Computed values

Q: What does DFT (r2SCAN) give for a-La<sub>2</sub>O<sub>3</sub>/a-HfO<sub>2</sub> interface with a nearby oxygen vacancy (a-HfO<sub>2</sub> side, 4.1 Å from interface 2, site with 3 Hf nearest neighbors, Fermi level at the valence band maximum of a-La<sub>2</sub>O<sub>3</sub>, O<sub>2</sub> molecule reference) (remark: one site in one model; a nearby site is lower; a lower state of another sort isn't counted; a lower structure may be missing; not checked against measurements)?
A: The formation energy of the +2 charge state is 2.02 eV.

Task: estimate the ωB97M-V/SMD//B3LYP-D4 result for the aqueous cleavage of the Ge-O bond of Ge(GeH3)3-OGeH3 (a cluster model of germanium's native oxide) by HF (3 further explicit waters, etchant at 1 mol/L, associative path) (remark: this method missed its lab check; the change with temperature is unreliable; rough, as its top isn't a saddle).
Answer: activation free energy at 80 °C (largest rise from the reactants or any earlier minimum) 76.0 kJ/mol and log10 of the per-bond transition state theory rate in s⁻¹ at 80 °C in 1 M etchant 1.6